Computed values

compound & space group & case & functional & remark & result \\
\hline
NaTaN$_{2}$ & I$\bar{4}$2d & - & vdW-DF3-opt1 & - & cell volume per atom 15.4 Å3/atom \\
SrLaBiZrO$_{6}$ & R3 & - & r2SCAN & - & single-crystal elastic constant C11 187.5 GPa; single-crystal elastic constant C12 108.3 GPa; single-crystal elastic constant C13 47.31 GPa; single-crystal elastic constant C33 88.75 GPa; single-crystal elastic constant C44 34.75 GPa; enthalpy of mixing ΔH$_{mix}$ from the R3 end members SrBi$_{2}$ZrO$_{6}$ and SrLa$_{2}$ZrO$_{6}$ -9.548 meV/atom \\
HfScMn$_{4}$Al$_{8}$ & P4/mmm & - & PBEsol & - & formation energy -0.29 eV atom⁻¹ \\
BaZnGe$_{3}$ & I4mm & (100) slab, slab thickness = 9.4 Å & PBEsol & - & surface formation energy 0.60 J m⁻² \\
IrAl$_{3}$ & P6$_{3}$/mmc & (0001) slab, slab thickness = 3.9 Å & rMS-RPBEl & - & surface formation energy 1.76 J m⁻² \\
uranium monoantimonide (USb) & Pm$\bar{3}$m & (110) slab, slab thickness = 13.0 Å & LDA & - & magnetic moment 1.34 Bohr magnetons per atom \\
MgCoO$_{3}$ & R$\bar{3}$ & (0001) slab, slab thickness = 13.5 Å & r2SCAN+rVV10 & - & calculated energy band gap 0.00 eV \\
ZrSSe & Pmn21 & sheet, 3 layers & r2SCAN+D3(BJ)-ATM & doubtful & valence band maximum below the vacuum level 6.19 eV \\